Crystal & Symmetry & System & Method & Remark & Result \\
\hline
tetragonal Nb₇Ti & I4/mmm & - & HISS & - & density of states within about 0.4 eV of the Fermi level 1.178 states/eV per atom \\
tetragonal Cr₂LaP₂(101) slab & I4/mmm & 10.7 Å film & DFT (r2SCAN) & doubtful & surface energy 1.21 J/m2 \\
Ag5InF8 & C2/m & neutral Ag interstitial, 28-atom cell & AK13 & - & calculated gap between filled and empty levels 0.000 eV \\
orthorhombic VTiGe & Pnma & - & DFT (r2SCAN) & - & lattice constant a 6.625 Å; lattice constant b 3.380 Å; lattice constant c 8.021 Å; density 6.341 g/cm³; mean distance to the nearest neighbour 2.533 Å; shortest distance between two atoms 2.491 Å \\